- Sn4SbP2 (space group R-3m): rev-vdW-DF2 density of states within about 0.4 eV of the Fermi energy 0.371 states/eV per atom
- VTaSi (space group Pnma), Ga dopant on a Si site (Ga_Si), 1 of 8 replaced: HSE06 density of states within about 0.4 eV of the Fermi energy 0.287 states/eV per atom
- CaAg2ZnF8 (space group C2/m): HSE06 density of states within about 0.4 eV of the Fermi energy 0.379 states/eV per atom
- Zr3ZnIn2 (space group P4/mmm): PBEsol density of states within about 0.4 eV of the Fermi energy 0.701 states/eV per atom
- HfCoNiIn (space group F-43m): BEEF-vdW density of states within about 0.4 eV of the Fermi energy 0.766 states/eV per atom, near-EF spin polarization -13.59 %, largest on-site spin moment 0.740 μB
- Ni4PtFe3 (space group R-3m): r²SCAN density of states within about 0.4 eV of the Fermi energy 0.774 states/eV per atom, near-EF spin polarization -66.44 %, largest on-site spin moment 3.059 μB
- Cu2CaSb2O4Se2 (space group P-1), P dopant on a Se site (PSe), 1 of 8 replaced: BEEF-vdW density of states within about 0.4 eV of the Fermi energy 0.357 states/eV per atom
- güggenite (Cu2MgO3), Na dopant on a Cu site (NaCu), 12.5% Na substitution: r²SCAN density of states within about 0.4 eV of the Fermi energy 0.342 states/eV per atom
- ordered Ti5Ge1.5Si1.5 (space group Amm2), neutral missing Ti atom (VTi) (next to 2 Ge, 3 Si and 10 Ti), 32-atom supercell: vdW-DF-cx density of states within about 0.4 eV of the Fermi energy 0.727 states/eV per atom
- φ-Al10Mn3, Si dopant on an Al site (SiAl) (13-fold site), 1 of 20 replaced: PBEsol density of states within about 0.4 eV of the Fermi energy 0.520 states/eV per atom, near-EF spin polarization 7.84 %, total spin moment per cell 4.678 μB, largest on-site spin moment 1.005 μB
- La2Ir4CoAs3 (space group P-4m2): r²SCAN density of states within about 0.4 eV of the Fermi energy 0.469 states/eV per atom, near-EF spin polarization -13.89 %, largest on-site spin moment 2.123 μB
- Sr2Pd6BSi (space group C2/m), neutral H interstitial, 30-atom cell: HSE06 density of states within about 0.4 eV of the Fermi energy 0.312 states/eV per atom
- GaY3N (space group Pm-3m), neutral missing Y atom (VY), 40-atom supercell: LDA density of states within about 0.4 eV of the Fermi energy 0.390 states/eV per atom
- Pt2MoSi3 (space group Pmc21), Ir dopant on a Pt site (IrPt) (10-fold site), 1 of 8 replaced: optB88-vdW density of states within about 0.4 eV of the Fermi energy 0.203 states/eV per atom
- Al3Ru5Ta2 (space group P-1), neutral Al-on-Ru antisite (AlRu) (site 2 of 3), 30-atom supercell: r²SCAN density of states within about 0.4 eV of the Fermi energy 0.309 states/eV per atom
- HfTiCN (space group Pmm2), neutral Ti-on-Hf antisite (TiHf) (next to 2 C and 4 N), 32-atom supercell: PBEsol density of states within about 0.4 eV of the Fermi energy 0.290 states/eV per atom
- tungsten digermanide (space group I4/mmm), Na dopant on a W site (NaW), 1 of 9 replaced: r2SCAN+SOC density of states within about 0.4 eV of the Fermi energy 0.222 states/eV per atom
- VNi6In (space group P4/mmm), neutral In-on-Ni antisite (next to 8 Ni and 4 V), 32-atom cell: rVV10 density of states within about 0.4 eV of the Fermi energy 0.822 states/eV per atom
- Al3Zr5 (space group I4/mcm): r²SCAN density of states within about 0.4 eV of the Fermi energy 1.026 states/eV per atom
- GaZnNi (space group P42/mmc), Fe dopant on a Ni site (FeNi), 25% Fe substitution: r²SCAN density of states within about 0.4 eV of the Fermi energy 0.395 states/eV per atom
- Nb3B2 (space group P4/mbm), In substituting for Nb (6-fold site), 1 in 18: HSE06 density of states within about 0.4 eV of the Fermi energy 0.276 states/eV per atom
- Pd3AuP8 (space group R-3), S substituting for P (next to 1 P and 3 Pd), 6.25% S: r²SCAN density of states within about 0.4 eV of the Fermi energy 0.375 states/eV per atom
- ZnTi2Sb3 (space group P-4m2), neutral Zn-on-Sb antisite (ZnSb) (5-fold site), 24-atom supercell: r2SCAN+SOC density of states within about 0.4 eV of the Fermi energy 0.648 states/eV per atom
- Mo2V2S3Se5 (space group Pm): rev-vdW-DF2 density of states within about 0.4 eV of the Fermi energy 0.551 states/eV per atom